First-principles data

| Compound | System | Method | Ge-O bond distance (bond to the leaving group) [Å] | abs(ν_imag) [cm⁻¹] |
|---|---|---|---|---|
| second TS in the aqueous Ge-O bond-breaking reaction between H3PO4 and the Ge(OH)2F-OGe(OH)3 cluster model of GeO2 | 3 further explicit waters, etchant at 1 mol/L, associative path; at this point: H transfer | B3LYP-D4/C-PCM | 1.983 | 713 |